First-principles data

Formula & Symmetry & System & expt. & Method & Remark & Result \\
\hline
In2Ga4PSb5 & P3m1 & - & - & DFT-r2SCAN & - & calculated E_g 0.00 eV \\
RbZnInBr6 & P312 & - & - & PET-OMAD-S (machine-learned potential) & - & isotropic shear modulus μ (Hill approximation) 6.96 GPa; VRH Young's modulus 18.23 GPa; single-crystal elastic constant C11 33.35 GPa; single-crystal elastic constant C12 15.93 GPa; single-crystal elastic constant C13 7.57 GPa; single-crystal elastic constant C33 21.88 GPa \\
aluminum arsenide (AlAs) & - & +2% biaxial strain in the (111) plane & unstrained AlAs (F-43m): refractive index = 2.95 (at 850 nm); unstrained AlAs (zincblende, F-43m): electronic permittivity = 8.16 & DFT-r2SCAN & - & frequency of the lowest Γ-point optical mode (negative values denote imaginary frequencies) 341.5 cm^-1; mean clamped-ion dielectric constant 8.368; zero-frequency electronic refractive index (directional average) 2.893; refractive index difference n_e − n_o -0.044 \\
niobium digermanide (NbGe2) & Fddd & - & - & PET-OMat-S (machine-learned potential) & - & B_0 142 GPa \\
MgZnHgO3 & P2/m & +1% uniaxial strain along [001] & - & DFT-r2SCAN & doubtful: two programs disagree under PBEsol & d_min(Hg–first shell) 1.985 angstrom; maximum first-shell Hg–neighbour separation r_max 1.987 angstrom \\
InGa5As6 & P31m & +1.5% uniaxial strain along [11-20] & - & DFT-HSE06 & - & average lateral strain -0.322 % \\
KMnSe2 & I-4m2 & on the lattice of KMnTe2 & - & DFT-r2SCAN & doubtful: it relaxed to a cell whose proportions differ from the given one's by over 8%; without LO-TO splitting & ω_max(Γ) 200 cm^-1 \\
Ta3Nb5 & P4/mmm & - & - & r2SCAN+D3(BJ)+SOC & - & average volume per atom 17.7 Å^3/atom \\